wurtzite AlN, B_Al–V_N pair, net magnetization 0 μB (q = +3), 1 μB (q = +2) | HISS (remark: such values missed their lab check) | Eem for electron capture at q = +3 (vertical, if radiative): 3.37 eV | E_abs for electron photoemission to the conduction band from q = +2 (vertical): 6.17 eV | Eem for hole capture at q = +2 (vertical, if radiative): 0.45 eV | vertical photoionisation energy for hole release from charge state +3: 3.24 eV
beta-Ga2O3 (space group C2/m), Re on Ga's site, on the Ga site with 6 O neighbours at a mean 2.00 Å, net spin 2 μB at charge +2 and 3 μB at charge +1 | DD-r2SCAN (remark: the host also self-traps holes; such values missed their lab check) | Eem for hole capture at q = +1 (vertical, if radiative): 1.21 eV | vertical photoionisation energy for hole release from charge state +2: 3.32 eV
alpha-quartz SiO2 (space group P3221), Al_Si–As_Si pair, net magnetization 1 μB (q = +1), 0 μB (q = 0) | DFT-HSE06 (remark: such energies were too low in their lab check) | Eem for electron capture at q = +1 (vertical, if radiative): 6.08 eV | vertical photoionisation energy for hole release from charge state +1: 1.74 eV
corundum (Al2O3), C_O–V_O pair, net magnetization 0 μB (q = 0), 1 μB (q = -1) | DFT-HSE06 (remark: a lower electronic state was found; such energies were too low in their lab check) | Eem for electron capture at q = 0 (vertical, if radiative): 1.70 eV | E_abs for electron photoemission to the conduction band from q = -1 (vertical): 4.51 eV | Eem for hole capture at q = -1 (vertical, if radiative): 3.61 eV | vertical photoionisation energy for hole release from charge state 0: 6.41 eV
wurtzite GaN (space group P63mc), Mn_Ga–S_N pair, net magnetization 3 μB (q = +2), 4 μB (q = +1) | DFT-r2SCAN (remark: the pair isn't bound at some charges; such energies were too low in their lab check) | Eem for electron capture at q = +2 (vertical, if radiative): 1.56 eV | vertical photoionisation energy for hole release from charge state +2: 0.81 eV
HfZrO4 (space group Pc), V_O–H_i pair, O site, 2 Hf + 2 Zr neighbours at a mean 2.19 Å, net moment 0 μB at charge -1 and 1 μB at charge -2, metastable form at charge -2 | DD-r2SCAN (remark: the host also self-traps holes; such values missed their lab check) | Eem for hole capture at q = -2 (vertical, if radiative): 4.83 eV
monoclinic HfO2 (space group P21/c), W on Hf's site next to interstitial H, net spin 0 μB at charge +3 and 1 μB at charge +2 | DFT-r2SCAN (remark: the pair isn't bound at some charges; such energies were too low in their lab check) | Eem for electron capture at q = +3 (vertical, if radiative): 1.69 eV | E_abs for electron photoemission to the conduction band from q = +2 (vertical): 3.38 eV
cubic BAs, Sb_B defect, net magnetization 1 μB (q = +1), 0 μB (q = 0) | HISS (remark: such values missed their lab check) | Eem for electron capture at q = +1 (vertical, if radiative): 0.34 eV | E_abs for electron photoemission to the conduction band from q = 0 (vertical): 0.82 eV | Eem for hole capture at q = 0 (vertical, if radiative): 1.33 eV | vertical photoionisation energy for hole release from charge state +1: 1.81 eV
monoclinic ZrO2, Zr_i defect, net magnetization 0 μB (q = +4), 1 μB (q = +3) | DD-r2SCAN (remark: an unsure charge correction; the host also self-traps holes; such values missed their lab check) | Eem for hole capture at q = +3 (vertical, if radiative): 2.42 eV | vertical photoionisation energy for hole release from charge state +4: 4.17 eV
4H-SiC, S_C–V_C pair, both defect sites at hexagonal (h) C positions, net magnetization 1 μB in charge state +1 and 0 μB in charge state 0 | HISS (remark: such values missed their lab check) | Eem for electron capture at q = +1 (vertical, if radiative): 1.07 eV | E_abs for electron photoemission to the conduction band from q = 0 (vertical): 2.30 eV | Eem for hole capture at q = 0 (vertical, if radiative): 1.39 eV | vertical photoionisation energy for hole release from charge state +1: 2.61 eV
c-Si, N_Si–Zn_Si pair, net magnetization 1 μB (q = 0), 0 μB (q = -1) | DFT-HSE06 (remark: such energies were too low in their lab check) | Eem for electron capture at q = 0 (vertical, if radiative): 0.69 eV | vertical photoionisation energy for hole release from charge state 0: 0.46 eV
cubic GaP, Sb_Ga defect, net magnetization 0 μB (q = +2), 1 μB (q = +1) | DFT-HSE06 (remark: such energies were too low in their lab check) | Eem for electron capture at q = +2 (vertical, if radiative): 0.92 eV | E_abs for electron photoemission to the conduction band from q = +1 (vertical): 1.45 eV | Eem for hole capture at q = +1 (vertical, if radiative): 0.81 eV | vertical photoionisation energy for hole release from charge state +2: 1.34 eV
cubic Y2O3, Si_Y defect, yttrium site having 6 oxygen neighbours, mean distance 2.28 Å, excess of spin-up over spin-down worth 1 μB at charge 0 and 0 μB at charge -1, charge -1 relaxed to a metastable form | DFT-r2SCAN (remark: one charge is never the lowest (negative U); a lower electronic state was found; one charge would lose its carrier to a band; the host also self-traps holes; such energies were too low in their lab check) | Eem for hole capture at q = -1 (vertical, if radiative): 4.05 eV
alpha-quartz GeO2, N_O defect, net magnetization 2 μB (q = +1), 1 μB (q = 0) | DFT-HSE06 (remark: the same atoms are lower as another defect; such energies were too low in their lab check) | Eem for electron capture at q = +1 (vertical, if radiative): 2.42 eV | E_abs for electron photoemission to the conduction band from q = 0 (vertical): 5.51 eV | Eem for hole capture at q = 0 (vertical, if radiative): 0.07 eV | vertical photoionisation energy for hole release from charge state +1: 3.17 eV
sinoite (Si2N2O), Fe_Si defect, net magnetization 4 μB (q = 0), 5 μB (q = -1) | DFT-HSE06 (remark: such energies were too low in their lab check) | Eem for electron capture at q = 0 (vertical, if radiative): 4.65 eV | E_abs for electron photoemission to the conduction band from q = -1 (vertical): 6.20 eV | Eem for hole capture at q = -1 (vertical, if radiative): 0.39 eV | vertical photoionisation energy for hole release from charge state 0: 1.94 eV